Simulation summary

formula, symmetry, functional, result
Zr3Au2Zn, #123, DFT-r2SCAN, nearest neighbours (Zr–Au) 2.89 Å; nearest neighbours (Zr–Zn) 2.90 Å
TlAgPbCl4, P21/m, r2SCAN+rVV10, nearest neighbours (Ag–Cl) 2.45 Å; nearest neighbours (Pb–Cl) 2.86 Å; nearest neighbours (Tl–Cl) 3.00 Å